PBEsol run on sodium sulfide (Na2S) (P63/mmc, hexagonal) (remark: doubtful: it includes the strain energy of another functional's geometry) finished: heat of formation = -0.98 eV/atom [measured: Na2S (cubic, Fm-3m): formation enthalpy = -372 kJ/mol (298 K)]
PBE run on ZnPbS2 (R-3m, rhombohedral) finished: heat of formation = -0.47 eV/atom
LAK run on vanadyl molybdate (VMoO5) (Amm2, orthorhombic) (remark: doubtful: it includes the strain energy of another functional's geometry) finished: heat of formation = -2.33 eV/atom
MACE-MPA-0+D3(BJ) (machine-learned potential) run on HfSn3O8 (Cm) finished: heat of formation = -2.24 eV/atom
LDA run on Ga3InTe2Se2 (P3m1, trigonal) (remark: doubtful: it includes the strain energy of another functional's geometry) finished: heat of formation = -0.36 eV/atom
PBE+D3 run on GeSi4C7 (P-6, hexagonal) (remark: doubtful: it includes the strain energy of another functional's geometry) finished: heat of formation = 0.42 eV/atom
MACE-MPA-0 (machine-learned potential) run on Zn3SeTe2 (C222, orthorhombic) finished: heat of formation = -0.55 eV/atom
PBE+rVV10L run on Mo3RuSi8 (Cmmm, orthorhombic) (remark: doubtful: it includes the strain energy of another functional's geometry) finished: heat of formation = -0.19 eV/atom
LDA run on Sn2CdO3 (P4/nmm, tetragonal) finished: heat of formation = -1.28 eV/atom
PBE run on VNbTi2Si4 (Pmm2, orthorhombic) finished: heat of formation = -0.41 eV/atom
MACE-MPA-0 (machine-learned potential) run on TaNb5N6 (P3m1) finished: heat of formation = -0.78 eV/atom
LDA run on BeCd4Zn3Se8 (Pm) finished: heat of formation = -0.58 eV/atom